{"compound": "AlSbO4", "space_group": "P21/c", "method": "B1WC", "calculated band gap [eV]": 3.50}
{"compound": "I₃Rb₂Tl", "space_group": "#71", "system": "(001)-plane biaxial strain: +1.5%", "method": "GW (G0W0@HSE06)", "calculated band gap [eV]": 5.53}
{"compound": "HfPtSe₆Sn", "space_group": "#146", "system": "(0001) biaxial strain, ε∥ = +2.4%, ε⊥ = 0", "method": "HSEsol", "calculated band gap [eV]": 1.08}
{"compound": "BrI₂Li₂Na", "space_group": "#139", "method": "DD-r2SCANH", "calculated band gap [eV]": 6.42}
{"compound": "ordered AlP₀.₈Sb₀.₂", "space_group": "#44", "method": "M06-SX", "calculated band gap [eV]": 1.18}
{"compound": "CdK₂S₄Sn", "space_group": "#121", "method": "LDA", "calculated band gap [eV]": 2.07, "measured": "CdK2S4Sn (monoclinic): band gap 2.2 eV"}
{"compound": "rock-salt gallium nitride", "system": "(110) biaxial strain, ε∥ = +4.5%, ε⊥ = 0", "method": "r²SCAN", "calculated band gap [eV]": 0.31, "measured": "unstrained GaN (P63mc): band gap 3.36 eV (bulk)"}
{"compound": "CdZn2Ga", "space_group": "P4/mmm", "method": "HSE06", "calculated band gap [eV]": 0.00}
{"compound": "AlCuPtTi", "space_group": "#216", "method": "r2SCAN+rVV10", "calculated band gap [eV]": 0.00}
{"compound": "CsRbGa2O4", "space_group": "I-4", "method": "HSE06", "calculated band gap [eV]": 4.85}
{"compound": "InKSe₄TaTl", "space_group": "#23", "method": "rev-vdW-DF2", "calculated band gap [eV]": 1.75}
{"compound": "AgAlS₃SeZn₂", "space_group": "#8", "method": "evGW0@PBEsol", "calculated band gap [eV]": 2.95}